Q: What does r2SCAN meta-GGA give for K$_{4}$Ge$_{9}$O$_{20}$ (space group I4$_{1}$/a, tetragonal)?
A: The bulk over shear modulus is 1.68, the longitudinal sound speed is 5.18 km/s, the transverse sound speed is 2.98 km/s, the mean sound speed is 3.31 km/s, the Debye temperature is 407 K and the minimum lattice thermal conductivity is 1.1 W/(m K).